Computed values

Formula & Symmetry & Case & Method & Result \\
\hline
Rh$_{5}$Ni & No. 123 & P = 4 GPa & HSE06 & lowest optical phonon frequency at Γ (imaginary shown as negative) 101.9 cm⁻¹ \\
Ga$_{4}$AlN$_{4}$As & No. 119 & - & PBEsol & lowest optical phonon frequency at Γ (imaginary shown as negative) 70.01 cm⁻¹ \\
HfRhNiCu & No. 47 & biaxial ε$_{∥}$ = +1.6%, (001) plane & PBEsol & lowest optical phonon frequency at Γ (imaginary shown as negative) 131.1 cm⁻¹ \\
Sr$_{2}$H$_{3}$Br & No. 164 & in the unit cell of Ba$_{2}$H$_{3}$Br & PET-OMat-S (machine-learned potential) & lowest optical phonon frequency at Γ (imaginary shown as negative) 34.52 cm⁻¹ \\
Ag2CaSnCl6 & R3 & - & HSE06 & lowest optical phonon frequency at Γ (imaginary shown as negative) 27.52 cm⁻¹ \\
Hf$_{2}$TaSe$_{4}$Te$_{2}$ & No. 12 & - & rev-vdW-DF2 & lowest optical phonon frequency at Γ (imaginary shown as negative) 52.60 cm⁻¹ \\
CsRbKBi & No. 216 & - & r2SCAN & lowest optical phonon frequency at Γ (imaginary shown as negative) 41.95 cm⁻¹; average lattice thermal conductivity at room temperature 0.310 W/m·K; isotopically pure lattice thermal conductivity κ$_{pure}$ at room temperature, averaged over x, y and z 0.310 W/m·K \\
Ta2Ge & I4/mmm & - & HSE06 & lowest optical phonon frequency at Γ (imaginary shown as negative) 170.3 cm⁻¹ \\
magnesium telluride & No. 160 & - & PBEsol & lowest optical phonon frequency at Γ (imaginary shown as negative) 33.20 cm⁻¹; average lattice thermal conductivity at room temperature 7.706 W/m·K; basal-plane (⊥ c) lattice thermal conductivity at room temperature 7.718 W/m·K; c-axis κ$_{lat}$ at room temperature 7.683 W/m·K; isotopically pure lattice thermal conductivity κ$_{pure}$ at room temperature, averaged over x, y and z 7.911 W/m·K \\
MgYNO & No. 26 & - & SevenNet-0 (machine-learned potential) & lowest optical phonon frequency at Γ (imaginary shown as negative) 98.63 cm⁻¹ \\
ordered AlAs$_{0.8}$Sb$_{0.2}$ & No. 119 & +1% strain applied along the [001] axis & PBEsol & lowest optical phonon frequency at Γ (imaginary shown as negative) 56.88 cm⁻¹; average lattice thermal conductivity at room temperature 32.56 W/m·K; basal-plane (⊥ c) lattice thermal conductivity at room temperature 38.33 W/m·K; isotopically pure lattice thermal conductivity κ$_{pure}$ at room temperature, averaged over x, y and z 32.79 W/m·K \\
Mo$_{4}$PdSi$_{5}$ & No. 123 & - & PET-MAD-S 1.6 (machine-learned potential) & lowest optical phonon frequency at Γ (imaginary shown as negative) 56.70 cm⁻¹ \\
TlCdFBr$_{2}$ & No. 11 & biaxially strained by +1% in the (001) plane, cell otherwise fixed & rVV10 & lowest optical phonon frequency at Γ (imaginary shown as negative) 33.63 cm⁻¹ \\
Ag$_{3}$BiS$_{2}$Te$_{2}$ & No. 5 & - & PBEsol & lowest optical phonon frequency at Γ (imaginary shown as negative) 30.25 cm⁻¹ \\
LuH$_{2}$Br & No. 166 & - & r2SCAN+D3(BJ) & lowest optical phonon frequency at Γ (imaginary shown as negative) 46.37 cm⁻¹ \\
NiTi martensite & - & -2% strain applied along the [100] axis & r2SCAN & lowest optical phonon frequency at Γ (imaginary shown as negative) 156.2 cm⁻¹ \\
Ga$_{7}$PBi$_{6}$ & No. 119 & - & MACE-MPA-0 (machine-learned potential) & lowest optical phonon frequency at Γ (imaginary shown as negative) 26.03 cm⁻¹ \\
MoWAl4 & Cmmm & - & PET-MAD-S 1.6 (machine-learned potential) & lowest optical phonon frequency at Γ (imaginary shown as negative) -149.1 cm⁻¹ \\
CdO & R3m & +1% uniaxial strain along [0001] & PET-OMat-S+D3(BJ) (machine-learned potential) & lowest optical phonon frequency at Γ (imaginary shown as negative) 49.80 cm⁻¹ \\
Ga3AlPAs3 & Amm2 & +1.5% biaxial strain in the (001) plane & GFN1-xTB (tight binding) & lowest optical phonon frequency at Γ (imaginary shown as negative) 50.13 cm⁻¹ \\
NaBaSF & P4/nmm & - & r2SCAN+D3(BJ) & lowest optical phonon frequency at Γ (imaginary shown as negative) 77.13 cm⁻¹; mean high-frequency relative permittivity 3.459; directionally averaged long-wavelength refractive index 1.860; birefringence (n$_{e}$ − n$_{o}$) -0.065 \\
HfRhAu2 & P4/mmm & - & PBEsol & lowest optical phonon frequency at Γ (imaginary shown as negative) 81.31 cm⁻¹ \\
SnGe$_{5}$ & No. 156 & - & r2SCAN & lowest optical phonon frequency at Γ (imaginary shown as negative) 49.06 cm⁻¹ \\
NiAuBi$_{3}$ & No. 11 & +4.5% [010]/[001] shear strain & MACE-MPA-0 (machine-learned potential) & lowest optical phonon frequency at Γ (imaginary shown as negative) 29.64 cm⁻¹ \\
AgCuCdSnSeS$_{3}$ & No. 1 & biaxial ε$_{∥}$ = +3%, (010) plane & PBEsol & lowest optical phonon frequency at Γ (imaginary shown as negative) 46.90 cm⁻¹ \\
Mg$_{2}$BN$_{2}$Br & No. 15 & - & PBEsol+SOC & lowest optical phonon frequency at Γ (imaginary shown as negative) 58.18 cm⁻¹ \\
Al$_{3}$BNP$_{3}$ & No. 8 & P = 6 GPa & MACE-MPA-0 (machine-learned potential) & lowest optical phonon frequency at Γ (imaginary shown as negative) 100.2 cm⁻¹ \\
ScHfMo$_{4}$ & No. 216 & P = 5 GPa & r2SCAN & lowest optical phonon frequency at Γ (imaginary shown as negative) 144.5 cm⁻¹ \\
LSO & No. 15 & - & HSE06 & lowest optical phonon frequency at Γ (imaginary shown as negative) 81.59 cm⁻¹ \\
boron nitride & No. 42 & +4.5% [001]/[100] shear strain & r2SCAN+rVV10 & lowest optical phonon frequency at Γ (imaginary shown as negative) 766.9 cm⁻¹ \\
Y$_{3}$GaSe$_{2}$ & No. 71 & - & PBEsol & lowest optical phonon frequency at Γ (imaginary shown as negative) 87.96 cm⁻¹ \\
Sr$_{2}$Ca$_{2}$Ru$_{4}$SiGe$_{3}$ & No. 107 & biaxial ε$_{∥}$ = +0.8%, (001) plane & MACE-MPA-0 (machine-learned potential) & lowest optical phonon frequency at Γ (imaginary shown as negative) 88.32 cm⁻¹ \\